Computed values

antipolar orthorhombic (Pbca) Hf0.5Zr0.5O2 doped with 6.25 cat.% Lu, charge-compensated by oxygen vacancies on 1.56% of the O sites, +2% biaxial strain relative to the polar phase's (001) plane, lowest-energy orientation for this phase, one Hf15Zr15Lu2O63 SQS cell | LDA (remark: not checked against measurements) | total energy difference with respect to the Pca2_1 ferroelectric film: -24.7 meV per formula unit
gadolinium-doped Hf0.5Zr0.5O2 in the polar Pca2_1 phase, Gd on 12.5% of cation sites with compensating V_O on 3.12% of O sites, -2% biaxial strain relative to the polar phase's (111) plane, lowest-energy orientation for this phase, one Hf14Zr14Gd4O62 SQS cell | r2SCAN+rVV10 (remark: not checked against measurements) | total energy difference with respect to the Pca2_1 ferroelectric film: -0.1 meV per formula unit